Calculated properties

MoW3O12 (space group P4) / DFT-HSE06 / E$_{form}$: -2.05 eV per atom
CaTeF6 (space group Fm-3m) / DFT-HSE06 / E$_{form}$: -2.82 eV per atom
AgAu$_2$Mg$_2$Y$_2$Zn (space group #115) / DFT-r2SCAN / E$_{form}$: -0.59 eV per atom
MgS$_2$SeSn$_2$ (space group #71) / DFT-HSE06 / E$_{form}$: -0.68 eV per atom
La$_6$S$_2$Sb$_3$Se (space group #12) / DFT-r2SCAN / E$_{form}$: -1.90 eV per atom
zirconium titanium silicide (ZrTi$_2$Si$_6$) (space group #21) / DFT-r2SCAN / E$_{form}$: -0.48 eV per atom
In$_2$MgN$_4$Si (space group #121) / DFT-PBEsol / E$_{form}$: -0.59 eV per atom
ordered Sr$_{0.5}$Ca$_{0.5}$YAu$_2$Zn$_2$ (space group #12) / DFT-HSE06 / E$_{form}$: -0.63 eV per atom